NbGa(110) in I4$_{1}$/amd, tetragonal, 7.7 Å slab | r2SCAN | surface energy 1.78 J/m²